formula & theory & remark & (0/2+) level relative to the valence band maximum [eV] & (0/2+) level's depth below the conduction band minimum [eV] & (+2/0) transition level referenced to vacuum [eV] \\
\hline
Ge_Sn substitutional impurity in free-standing monolayer SnSe with a puckered honeycomb lattice & r2SCAN+rVV10 + SOC & an unsure charge correction; such values missed their lab check & -0.45 & 1.75 & -5.09 \\